Relaxed structures from a DFT study of the etch step (*Si)(*SiH)Si(OH)2 + HF(g) → (*Si)SiF(OH)2 + *SiH2 (HF breaking the Si-Si chain bond; once the site has reacted with 1 H2O) on Si(110), with one H on each top Si atom

They can include metastable forms, forms that only their symmetry keeps from distorting, and reference structures, such as a clean host or a free molecule. Many lattices were held, and may come from another functional. Learned potentials proposed many of the starting structures, and made any amorphous part.

A slab (1 F, 27 H, 2 O and 60 Si atoms), relaxed in r2SCAN+rVV10 with the first 24 atoms held:
90
Lattice="11.531 0 0 0 10.8715 0 0 0 25" pbc="T T F"
H 0 0.874 6
H 3.844 0.874 6
H 7.687 0.874 6
H 1.922 3.203 6
H 5.766 3.203 6
H 9.609 3.203 6
H 0 6.309 6
H 3.844 6.309 6
H 7.687 6.309 6
H 1.922 8.639 6
H 5.766 8.639 6
H 9.609 8.639 6
Si 0 0 7.214
Si 3.844 0 7.214
Si 7.687 0 7.214
Si 1.922 4.077 7.214
Si 5.766 4.077 7.214
Si 9.609 4.077 7.214
Si 0 5.436 7.214
Si 3.844 5.436 7.214
Si 7.687 5.436 7.214
Si 1.922 9.513 7.214
Si 5.766 9.513 7.214
Si 9.609 9.513 7.214
Si 3.853 1.367 9.124
Si 7.681 1.365 9.131
Si 11.515 1.376 9.113
Si 1.923 2.709 9.12
Si 9.597 2.723 9.12
Si 0.006 6.792 9.12
Si 3.854 6.788 9.122
Si 7.683 6.784 9.136
Si 9.61 8.141 9.119
Si 1.928 8.152 9.122
Si 5.77 8.154 9.125
Si 5.763 2.736 9.165
Si 3.857 0.022 11.046
Si 11.509 0.029 11.025
Si 1.932 4.06 11.037
Si 9.606 4.063 11.048
Si 0.009 5.408 11.018
Si 3.84 5.433 11.041
Si 5.776 9.527 11.032
Si 9.61 9.501 11.028
Si 1.904 9.583 10.986
Si 7.705 10.866 11.042
Si 5.767 4.054 11.146
Si 7.679 5.414 11.057
Si 3.736 6.93 12.84
Si 0.004 6.803 12.892
Si 9.594 8.098 12.913
Si 5.731 8.158 12.93
Si 1.846 8.257 12.885
Si 3.873 1.345 12.997
Si 7.735 1.284 13.007
Si 0.023 1.358 12.968
Si 1.953 2.715 12.969
Si 9.627 2.703 12.97
Si 7.639 6.774 12.966
Si 5.829 2.653 13.093
H 5.006 4.93 14.204
Si 3.763 5.592 14.714
Si 1.955 4.13 14.844
Si 9.688 4.151 14.824
Si 0.06 5.485 14.818
Si 9.666 9.407 14.829
Si 7.709 5.418 14.892
Si 1.918 9.519 14.859
Si 5.762 9.467 14.868
Si 7.746 10.708 14.88
Si 3.855 10.833 14.893
Si 11.522 10.84 14.863
Si 6.178 3.639 15.25
H 0.034 6.352 16.034
H 4.06 6.359 15.951
H 9.713 8.53 16.038
H 1.9 8.579 16.02
H 3.854 0.829 16.108
H 11.463 0.83 16.085
H 1.961 3.329 16.099
H 9.747 3.291 16.057
H 7.799 6.328 16.095
H 5.744 8.563 16.058
H 7.839 0.535 16.184
H 8.007 2.665 16.208
O 4.803 3.718 16.178
O 7.047 2.682 16.285
H 5.01 3.686 17.121
H 6.781 5.827 17.433
F 6.246 5.46 18.101

A slab (1 F, 27 H, 2 O and 60 Si atoms), relaxed in r2SCAN+rVV10 with the first 24 atoms held:
90
Lattice="11.531 0 0 0 10.8715 0 0 0 25" pbc="T T F"
H 0 0.874 6
H 3.844 0.874 6
H 7.687 0.874 6
H 1.922 3.203 6
H 5.766 3.203 6
H 9.609 3.203 6
H 0 6.309 6
H 3.844 6.309 6
H 7.687 6.309 6
H 1.922 8.639 6
H 5.766 8.639 6
H 9.609 8.639 6
Si 0 0 7.214
Si 3.844 0 7.214
Si 7.687 0 7.214
Si 1.922 4.077 7.214
Si 5.766 4.077 7.214
Si 9.609 4.077 7.214
Si 0 5.436 7.214
Si 3.844 5.436 7.214
Si 7.687 5.436 7.214
Si 1.922 9.513 7.214
Si 5.766 9.513 7.214
Si 9.609 9.513 7.214
Si -0.001 1.387 9.1
Si 3.857 1.363 9.135
Si 7.673 1.364 9.135
Si 1.934 2.712 9.118
Si 9.596 2.712 9.117
Si 0 6.79 9.118
Si 3.853 6.783 9.129
Si 7.678 6.783 9.129
Si 1.927 8.147 9.116
Si 9.604 8.148 9.116
Si 5.766 8.157 9.128
Si 5.765 2.74 9.179
Si -0.001 0.05 11.009
Si 1.93 4.04 11.049
Si 9.6 4.039 11.05
Si -0.001 5.38 10.998
Si 3.844 5.403 11.038
Si 7.687 5.403 11.038
Si 5.765 9.535 11.033
Si 1.911 9.573 10.978
Si 9.62 9.572 10.98
Si 3.848 0.027 11.072
Si 7.682 0.028 11.072
Si 5.765 4.042 11.186
Si 0 6.791 12.843
Si 3.785 6.876 12.844
Si 7.746 6.877 12.844
Si 1.866 8.186 12.832
Si 9.665 8.186 12.835
Si 5.765 8.14 12.911
Si 0 1.355 12.969
Si 1.933 2.697 12.991
Si 9.596 2.696 12.994
Si 3.844 1.31 13.065
Si 7.685 1.31 13.065
Si 5.765 2.678 13.18
H 4.848 4.855 14.627
H 6.682 4.858 14.62
Si 1.86 4.129 14.85
Si 0.002 5.506 14.782
Si 3.601 5.653 14.798
Si 7.929 5.653 14.796
Si 1.87 9.411 14.802
Si 9.659 9.414 14.804
Si 0 10.814 14.843
Si 9.673 4.131 14.85
Si 5.765 9.401 14.867
Si 3.807 10.686 14.904
Si 7.721 10.688 14.907
Si 5.769 3.433 15.519
O 4.393 2.643 15.959
O 7.152 2.656 15.961
H 0 6.384 15.991
H 3.717 6.47 16.032
H 7.802 6.471 16.03
H 1.803 8.481 15.97
H 5.766 8.471 16.037
H 9.727 8.486 15.974
H 0.001 0.785 16.079
H 1.798 3.372 16.133
H 9.742 3.376 16.135
H 3.702 0.44 16.244
H 7.819 0.448 16.244
F 5.769 4.577 16.696
H 7.478 2.845 16.847
H 4.093 2.775 16.865

A slab (1 F, 27 H, 2 O and 60 Si atoms), relaxed in r2SCAN+rVV10 with the first 24 atoms held:
90
Lattice="11.531 0 0 0 10.8715 0 0 0 25" pbc="T T F"
H 0 0.874 6
H 3.844 0.874 6
H 7.687 0.874 6
H 1.922 3.203 6
H 5.766 3.203 6
H 9.609 3.203 6
H 0 6.309 6
H 3.844 6.309 6
H 7.687 6.309 6
H 1.922 8.639 6
H 5.766 8.639 6
H 9.609 8.639 6
Si 0 0 7.214
Si 3.844 0 7.214
Si 7.687 0 7.214
Si 1.922 4.077 7.214
Si 5.766 4.077 7.214
Si 9.609 4.077 7.214
Si 0 5.436 7.214
Si 3.844 5.436 7.214
Si 7.687 5.436 7.214
Si 1.922 9.513 7.214
Si 5.766 9.513 7.214
Si 9.609 9.513 7.214
Si 3.853 1.365 9.125
Si 7.68 1.363 9.132
Si 11.515 1.375 9.112
Si 1.924 2.708 9.12
Si 9.596 2.723 9.119
Si 0.006 6.792 9.121
Si 3.854 6.788 9.123
Si 7.684 6.785 9.136
Si 9.611 8.142 9.118
Si 1.928 8.152 9.123
Si 5.77 8.154 9.126
Si 5.763 2.734 9.162
Si 3.858 0.021 11.049
Si 11.509 0.027 11.024
Si 1.933 4.059 11.037
Si 9.605 4.065 11.044
Si 0.01 5.407 11.018
Si 3.842 5.43 11.042
Si 5.776 9.525 11.036
Si 9.61 9.499 11.028
Si 1.905 9.579 10.99
Si 7.704 10.867 11.046
Si 5.768 4.054 11.139
Si 7.678 5.416 11.056
Si 3.744 6.923 12.845
Si 0.006 6.794 12.897
Si 9.595 8.089 12.908
Si 1.849 8.249 12.888
Si 5.739 8.155 12.936
Si 3.875 1.348 12.998
Si 7.728 1.295 13.007
Si 0.02 1.359 12.964
Si 1.952 2.712 12.966
Si 9.624 2.706 12.966
Si 7.641 6.763 12.973
Si 5.823 2.672 13.094
H 5.021 4.984 14.331
Si 3.722 5.618 14.745
Si 1.949 4.115 14.849
Si 9.674 4.151 14.821
Si 0.054 5.473 14.824
Si 9.668 9.401 14.821
Si 7.718 5.449 14.929
Si 1.916 9.52 14.859
Si 5.758 9.469 14.874
Si 7.748 10.7 14.869
Si 3.852 10.835 14.893
Si 11.519 10.839 14.858
Si 6.14 3.712 15.24
H 9.727 3.276 16.046
H 0.032 6.345 16.037
H 3.946 6.404 15.984
H 9.71 8.53 16.034
H 1.897 8.585 16.024
H 3.848 0.828 16.109
H 11.453 0.825 16.08
H 8.008 2.648 16.128
H 1.965 3.309 16.102
H 7.81 6.346 16.122
H 5.745 8.568 16.065
H 7.868 0.512 16.181
O 7.047 2.678 16.228
O 4.817 3.748 16.235
H 4.859 3.167 17.015
H 6.311 2.001 17.439
F 5.605 1.798 18.06

A slab (1 F, 27 H, 2 O and 60 Si atoms), relaxed in r2SCAN+rVV10 with the first 24 atoms held:
90
Lattice="11.531 0 0 0 10.8715 0 0 0 25" pbc="T T F"
H 0 0.874 6
H 3.844 0.874 6
H 7.687 0.874 6
H 1.922 3.203 6
H 5.766 3.203 6
H 9.609 3.203 6
H 0 6.309 6
H 3.844 6.309 6
H 7.687 6.309 6
H 1.922 8.639 6
H 5.766 8.639 6
H 9.609 8.639 6
Si 0 0 7.214
Si 3.844 0 7.214
Si 7.687 0 7.214
Si 1.922 4.077 7.214
Si 5.766 4.077 7.214
Si 9.609 4.077 7.214
Si 0 5.436 7.214
Si 3.844 5.436 7.214
Si 7.687 5.436 7.214
Si 1.922 9.513 7.214
Si 5.766 9.513 7.214
Si 9.609 9.513 7.214
Si 3.854 1.368 9.122
Si 7.682 1.364 9.134
Si 11.513 1.378 9.11
Si 1.923 2.707 9.118
Si 9.596 2.726 9.125
Si 0.004 6.79 9.12
Si 3.853 6.789 9.121
Si 7.685 6.783 9.137
Si 9.61 8.142 9.118
Si 1.926 8.152 9.121
Si 5.772 8.153 9.125
Si 5.765 2.735 9.164
Si 3.86 0.019 11.042
Si 11.508 0.034 11.023
Si 1.93 4.056 11.035
Si 0.009 5.407 11.018
Si 3.837 5.429 11.037
Si 5.782 9.528 11.031
Si 9.611 9.505 11.025
Si 1.904 9.588 10.98
Si 7.707 0.003 11.054
Si 5.766 4.055 11.143
Si 9.608 4.058 11.063
Si 7.683 5.41 11.057
Si 3.731 6.931 12.83
Si 0.014 6.804 12.888
Si 5.734 8.141 12.916
Si 9.602 8.097 12.905
Si 1.847 8.264 12.877
Si 3.866 1.342 12.992
Si 7.732 1.297 13.024
Si 0.014 1.359 12.969
Si 1.948 2.711 12.967
Si 9.626 2.716 13.005
Si 7.652 6.769 12.965
Si 5.814 2.658 13.091
H 5.024 4.95 14.205
Si 3.768 5.593 14.699
Si 1.966 4.128 14.838
Si 0.071 5.489 14.81
Si 5.752 9.445 14.849
Si 9.668 9.4 14.826
Si 9.715 4.135 14.886
Si 7.75 5.421 14.895
Si 1.912 9.517 14.858
Si 7.734 10.682 14.871
Si 3.854 10.823 14.881
Si 11.518 10.842 14.865
Si 6.211 3.657 15.229
H 4.054 6.348 15.947
H 0.076 6.37 16.018
H 5.73 8.548 16.047
H 9.711 8.519 16.034
H 1.902 8.574 16.017
H 3.877 0.819 16.099
H 11.457 0.825 16.089
O 7.281 2.731 16.094
H 1.988 3.324 16.092
H 9.833 3.315 16.122
H 7.788 6.339 16.098
H 7.816 0.44 16.216
O 4.893 3.706 16.243
H 6.903 2.016 16.615
H 5.1 4.116 17.097
H 6.76 5.884 17.336
F 6.178 5.556 17.993

A slab (1 F, 27 H, 2 O and 60 Si atoms), relaxed in r2SCAN+rVV10 with the first 24 atoms held:
90
Lattice="11.531 0 0 0 10.8715 0 0 0 25" pbc="T T F"
H 0 0.874 6
H 3.844 0.874 6
H 7.687 0.874 6
H 1.922 3.203 6
H 5.766 3.203 6
H 9.609 3.203 6
H 0 6.309 6
H 3.844 6.309 6
H 7.687 6.309 6
H 1.922 8.639 6
H 5.766 8.639 6
H 9.609 8.639 6
Si 0 0 7.214
Si 3.844 0 7.214
Si 7.687 0 7.214
Si 1.922 4.077 7.214
Si 5.766 4.077 7.214
Si 9.609 4.077 7.214
Si 0 5.436 7.214
Si 3.844 5.436 7.214
Si 7.687 5.436 7.214
Si 1.922 9.513 7.214
Si 5.766 9.513 7.214
Si 9.609 9.513 7.214
Si 3.853 1.365 9.124
Si 7.681 1.364 9.131
Si 11.515 1.376 9.112
Si 1.924 2.708 9.119
Si 9.597 2.723 9.119
Si 0.006 6.792 9.12
Si 3.854 6.788 9.123
Si 7.684 6.786 9.136
Si 9.61 8.142 9.118
Si 1.928 8.153 9.123
Si 5.77 8.154 9.126
Si 5.763 2.734 9.163
Si 3.858 0.021 11.048
Si 11.509 0.027 11.024
Si 1.933 4.059 11.036
Si 9.605 4.065 11.044
Si 0.01 5.407 11.018
Si 3.842 5.43 11.04
Si 5.776 9.525 11.034
Si 9.61 9.5 11.028
Si 1.905 9.58 10.99
Si 7.704 10.867 11.045
Si 5.769 4.055 11.14
Si 7.679 5.416 11.056
Si 3.743 6.924 12.842
Si 0.006 6.796 12.896
Si 9.595 8.09 12.908
Si 5.738 8.154 12.932
Si 1.849 8.251 12.888
Si 3.875 1.349 12.997
Si 7.728 1.295 13.006
Si 0.02 1.359 12.964
Si 1.953 2.713 12.966
Si 9.624 2.707 12.967
Si 7.642 6.763 12.973
Si 5.824 2.672 13.094
H 5.024 4.986 14.321
Si 3.725 5.618 14.741
Si 1.951 4.117 14.848
Si 9.675 4.151 14.822
Si 0.055 5.475 14.822
Si 9.668 9.402 14.821
Si 7.719 5.448 14.929
Si 1.917 9.521 14.859
Si 5.758 9.467 14.87
Si 7.746 10.7 14.866
Si 3.854 10.836 14.892
Si 11.52 10.841 14.858
Si 6.14 3.713 15.239
H 9.73 3.277 16.047
H 0.033 6.345 16.036
H 3.953 6.405 15.978
H 9.71 8.532 16.034
H 1.898 8.586 16.025
H 3.855 0.828 16.109
H 11.453 0.826 16.081
H 8.001 2.638 16.128
H 1.966 3.311 16.1
H 7.81 6.345 16.122
H 5.746 8.564 16.06
H 7.864 0.515 16.178
O 7.042 2.679 16.231
O 4.816 3.758 16.232
H 4.864 3.196 17.026
H 6.315 2.058 17.474
F 5.614 1.892 18.11

A slab (1 F, 27 H, 2 O and 60 Si atoms), relaxed in r2SCAN+rVV10 with the first 24 atoms held:
90
Lattice="11.531 0 0 0 10.8715 0 0 0 25" pbc="T T F"
H 0 0.874 6
H 3.844 0.874 6
H 7.687 0.874 6
H 1.922 3.203 6
H 5.766 3.203 6
H 9.609 3.203 6
H 0 6.309 6
H 3.844 6.309 6
H 7.687 6.309 6
H 1.922 8.639 6
H 5.766 8.639 6
H 9.609 8.639 6
Si 0 0 7.214
Si 3.844 0 7.214
Si 7.687 0 7.214
Si 1.922 4.077 7.214
Si 5.766 4.077 7.214
Si 9.609 4.077 7.214
Si 0 5.436 7.214
Si 3.844 5.436 7.214
Si 7.687 5.436 7.214
Si 1.922 9.513 7.214
Si 5.766 9.513 7.214
Si 9.609 9.513 7.214
Si 0.009 1.39 9.099
Si 3.857 1.367 9.128
Si 7.672 1.369 9.126
Si 1.94 2.72 9.117
Si 9.599 2.712 9.114
Si -0.001 6.79 9.113
Si 3.855 6.776 9.143
Si 7.671 6.781 9.126
Si 1.927 8.139 9.115
Si 9.602 8.145 9.113
Si 5.762 8.154 9.127
Si 5.766 2.744 9.199
Si 3.837 0.003 11.037
Si 7.676 0.019 11.044
Si 0.012 0.052 11.007
Si 1.938 4.05 11.048
Si 9.593 4.056 11.031
Si 0.002 5.38 10.988
Si 7.683 5.424 11.048
Si 1.908 9.541 10.993
Si 5.76 9.527 11.035
Si 9.628 9.583 10.965
Si 3.851 5.416 11.079
Si 5.764 4.048 11.226
Si 0.004 6.78 12.836
Si 7.772 6.914 12.842
Si 9.693 8.195 12.809
Si 3.834 6.84 12.935
Si 1.894 8.144 12.855
Si 5.784 8.164 12.935
Si 3.805 1.277 13.016
Si 7.699 1.298 13.025
Si 11.522 1.38 12.952
Si 1.929 2.718 12.992
Si 9.585 2.716 12.965
Si 5.736 2.608 13.214
H 6.534 4.85 14.319
Si 7.757 5.579 14.716
Si 9.588 4.147 14.821
Si 11.486 5.487 14.765
Si 1.835 9.418 14.796
Si 9.696 9.406 14.777
Si 11.528 10.847 14.822
Si 1.857 4.156 14.855
Si 5.797 9.455 14.891
Si 3.778 10.673 14.864
Si 7.794 10.715 14.881
Si 3.56 5.759 14.99
H 4.887 5.315 15.464
Si 5.612 2.853 15.623
H 7.536 6.357 15.961
H 11.498 6.373 15.969
H 3.11 6.78 15.976
H 9.75 8.485 15.952
H 1.731 8.561 16.01
H 3.577 0.568 16.133
H 8.064 0.629 16.116
H 0 0.801 16.069
F 5.888 1.346 16.127
H 1.663 3.345 16.091
H 9.605 3.339 16.076
H 5.78 8.522 16.059
O 4.17 3.129 16.346
O 6.755 3.721 16.406
H 3.643 2.328 16.467
H 6.865 3.49 17.336

A slab (1 F, 27 H, 2 O and 60 Si atoms), relaxed in r2SCAN+rVV10 with the first 24 atoms held:
90
Lattice="11.531 0 0 0 10.8715 0 0 0 25" pbc="T T F"
H 0 0.874 6
H 3.844 0.874 6
H 7.687 0.874 6
H 1.922 3.203 6
H 5.766 3.203 6
H 9.609 3.203 6
H 0 6.309 6
H 3.844 6.309 6
H 7.687 6.309 6
H 1.922 8.639 6
H 5.766 8.639 6
H 9.609 8.639 6
Si 0 0 7.214
Si 3.844 0 7.214
Si 7.687 0 7.214
Si 1.922 4.077 7.214
Si 5.766 4.077 7.214
Si 9.609 4.077 7.214
Si 0 5.436 7.214
Si 3.844 5.436 7.214
Si 7.687 5.436 7.214
Si 1.922 9.513 7.214
Si 5.766 9.513 7.214
Si 9.609 9.513 7.214
Si 0.01 1.391 9.099
Si 3.857 1.367 9.129
Si 7.672 1.369 9.127
Si 1.941 2.72 9.117
Si 9.599 2.711 9.113
Si -0.001 6.79 9.114
Si 3.855 6.775 9.143
Si 7.671 6.782 9.124
Si 1.927 8.14 9.115
Si 9.602 8.146 9.113
Si 5.762 8.154 9.127
Si 5.765 2.744 9.199
Si 3.836 0.006 11.042
Si 7.674 0.022 11.046
Si 0.013 0.051 11.005
Si 1.939 4.048 11.05
Si 9.594 4.054 11.03
Si 0.003 5.379 10.987
Si 7.682 5.421 11.044
Si 1.908 9.541 10.994
Si 5.758 9.529 11.033
Si 9.627 9.587 10.962
Si 3.852 5.413 11.076
Si 5.764 4.044 11.229
Si 0.001 6.779 12.835
Si 7.774 6.923 12.827
Si 9.696 8.199 12.804
Si 3.833 6.841 12.929
Si 1.893 8.144 12.857
Si 5.784 8.165 12.933
Si 3.81 1.28 13.024
Si 7.695 1.3 13.029
Si 11.523 1.374 12.953
Si 1.927 2.714 12.994
Si 9.586 2.709 12.961
Si 5.736 2.619 13.229
H 6.536 4.84 14.267
Si 7.756 5.566 14.679
Si 9.581 4.135 14.82
Si 11.471 5.488 14.765
Si 1.843 9.416 14.8
Si 9.698 9.402 14.775
Si 0.001 10.841 14.825
Si 1.837 4.151 14.857
Si 5.806 9.453 14.891
Si 3.788 10.67 14.868
Si 7.801 10.715 14.884
Si 3.549 5.745 14.973
H 4.879 5.262 15.408
Si 5.585 2.875 15.65
H 7.499 6.32 15.938
H 9.749 8.474 15.946
H 11.483 6.373 15.969
H 3.158 6.756 15.994
H 1.741 8.551 16.01
H 3.6 0.55 16.147
H 8.074 0.619 16.123
H 0.001 0.798 16.07
F 5.925 1.374 16.101
H 9.572 3.334 16.077
H 1.633 3.352 16.097
H 5.787 8.516 16.057
O 4.112 3.107 16.322
H 3.631 2.285 16.49
O 6.673 3.734 16.513
H 6.338 4.487 17.007

A slab (1 F, 27 H, 2 O and 60 Si atoms), relaxed in r2SCAN+rVV10 with the first 24 atoms held:
90
Lattice="11.531 0 0 0 10.8715 0 0 0 25" pbc="T T F"
H 0 0.874 6
H 3.844 0.874 6
H 7.687 0.874 6
H 1.922 3.203 6
H 5.766 3.203 6
H 9.609 3.203 6
H 0 6.309 6
H 3.844 6.309 6
H 7.687 6.309 6
H 1.922 8.639 6
H 5.766 8.639 6
H 9.609 8.639 6
Si 0 0 7.214
Si 3.844 0 7.214
Si 7.687 0 7.214
Si 1.922 4.077 7.214
Si 5.766 4.077 7.214
Si 9.609 4.077 7.214
Si 0 5.436 7.214
Si 3.844 5.436 7.214
Si 7.687 5.436 7.214
Si 1.922 9.513 7.214
Si 5.766 9.513 7.214
Si 9.609 9.513 7.214
Si 0.011 1.391 9.099
Si 3.855 1.367 9.128
Si 7.671 1.371 9.12
Si 1.941 2.721 9.119
Si 9.6 2.712 9.112
Si 0.002 6.79 9.114
Si 3.855 6.771 9.148
Si 7.669 6.784 9.123
Si 1.929 8.142 9.119
Si 9.605 8.142 9.11
Si 5.757 8.153 9.126
Si 5.764 2.745 9.203
Si 3.832 0.014 11.045
Si 7.673 0.003 11.02
Si 0.012 0.056 11.008
Si 9.592 4.064 11.023
Si 0.007 5.381 10.99
Si 7.678 5.427 11.043
Si 1.906 9.541 11.003
Si 5.747 9.528 11.031
Si 9.633 9.582 10.96
Si 1.939 4.049 11.053
Si 3.853 5.412 11.089
Si 5.768 4.042 11.24
Si 0.005 6.768 12.848
Si 7.764 6.922 12.831
Si 9.697 8.183 12.796
Si 11.523 1.395 12.947
Si 3.832 6.835 12.949
Si 1.892 8.146 12.872
Si 5.775 8.17 12.934
Si 3.808 1.286 13.027
Si 7.705 1.295 12.982
Si 1.932 2.731 13.006
Si 9.58 2.72 12.95
Si 5.755 2.595 13.237
H 6.427 4.954 14.349
Si 7.702 5.608 14.714
Si 9.517 4.148 14.808
Si 11.436 5.471 14.779
Si 1.841 9.444 14.801
Si 9.722 9.391 14.763
Si 7.803 10.667 14.79
Si 11.528 10.864 14.815
Si 1.823 4.159 14.879
Si 5.771 9.471 14.887
Si 3.772 10.719 14.896
Si 3.481 5.817 15.028
Si 5.648 2.832 15.665
H 4.763 5.444 15.659
H 7.564 6.425 15.946
H 2.911 6.873 15.906
H 8.111 0.598 16.031
H 11.436 6.365 15.977
H 9.745 8.489 15.953
H 1.699 8.614 16.029
H 3.579 0.638 16.134
H 11.502 0.81 16.065
F 4.128 3.096 16.072
H 1.686 3.348 16.119
H 9.512 3.329 16.058
H 5.8 8.551 16.064
H 6.778 1.093 16.505
O 5.866 1.421 16.462
O 6.611 3.906 16.454
H 6.805 3.646 17.362

A slab (1 F, 27 H, 2 O and 60 Si atoms), relaxed in r2SCAN+rVV10 with the first 24 atoms held:
90
Lattice="11.531 0 0 0 10.8715 0 0 0 25" pbc="T T F"
H 0 0.874 6
H 3.844 0.874 6
H 7.687 0.874 6
H 1.922 3.203 6
H 5.766 3.203 6
H 9.609 3.203 6
H 0 6.31 6
H 3.844 6.31 6
H 7.687 6.31 6
H 1.922 8.639 6
H 5.766 8.639 6
H 9.609 8.639 6
Si 0 0 7.214
Si 3.844 0 7.214
Si 7.687 0 7.214
Si 1.922 4.077 7.214
Si 5.766 4.077 7.214
Si 9.609 4.077 7.214
Si 0 5.436 7.214
Si 3.844 5.436 7.214
Si 7.687 5.436 7.214
Si 1.922 9.513 7.214
Si 5.766 9.513 7.214
Si 9.609 9.513 7.214
Si 3.858 1.37 9.122
Si 7.675 1.37 9.125
Si 11.522 1.391 9.1
Si 1.932 2.712 9.112
Si 9.591 2.723 9.121
Si -0.001 6.79 9.114
Si 3.862 6.782 9.126
Si 7.675 6.772 9.148
Si 1.927 8.142 9.112
Si 9.603 8.14 9.118
Si 5.772 8.152 9.126
Si 5.766 2.745 9.204
Si 3.853 0.005 11.025
Si 7.698 0.008 11.033
Si 11.521 0.055 11.009
Si 1.941 4.062 11.025
Si -0.001 5.383 10.99
Si 3.853 5.427 11.049
Si 5.778 9.528 11.03
Si 9.627 9.541 10.999
Si 1.9 9.577 10.965
Si 9.594 4.055 11.052
Si 7.676 5.414 11.091
Si 5.763 4.041 11.242
Si 0.003 6.772 12.847
Si 3.768 6.915 12.846
Si 1.843 8.192 12.814
Si 0.008 1.396 12.946
Si 7.695 6.842 12.947
Si 9.643 8.14 12.862
Si 5.75 8.173 12.935
Si 3.819 1.281 12.995
Si 7.724 1.292 13.004
Si 1.952 2.718 12.951
Si 9.6 2.734 13.002
Si 5.768 2.581 13.234
H 5.086 4.915 14.374
Si 3.816 5.59 14.727
Si 1.987 4.145 14.809
Si 0.076 5.473 14.776
Si 1.847 9.414 14.775
Si 9.725 9.43 14.793
Si 7.779 10.676 14.827
Si 0.022 10.866 14.814
Si 9.685 4.164 14.875
Si 5.742 9.479 14.885
Si 3.741 10.733 14.869
Si 8.032 5.829 15.028
Si 5.843 2.8 15.661
H 6.742 5.485 15.662
H 8.62 6.88 15.901
H 0.076 6.366 15.975
H 3.969 6.395 15.966
H 1.785 8.501 15.956
H 9.832 8.612 16.032
H 7.988 0.603 16.082
H 3.448 0.689 16.067
H 0.012 0.813 16.064
F 7.338 3.181 16.092
H 1.968 3.329 16.059
H 9.817 3.348 16.113
H 5.764 8.561 16.065
O 4.771 3.769 16.432
O 5.639 1.392 16.48
H 6.473 0.929 16.644
H 4.43 3.366 17.239
